Compound & System & Method & Remark & Quadrupole coupling eQVzz/h of ⁹¹Zr [MHz] \\
\hline
monoclinic zirconium oxide & (Al_Zr–H_i) defect complex, charge -1, spin 1/2, about C1 symmetry, nucleus: Zr with 7 O at 2.08 to 2.25 Å, 3.31 Å from the atom with the most spin & DD-PBE0 on HSE06 geometries & not checked against measurements; this charge is never the stable one & -17.4 \\